First-principles data

| Compound | Symmetry | Functional | Band gap Eg neglecting spin-orbit coupling (r2SCAN) [eV] |
|---|---|---|---|
| Sr2InGaS5 | Cmc21 | r2SCAN meta-GGA | 2.24 |
| RbBO2 | R-3c | r2SCAN meta-GGA | 4.56 |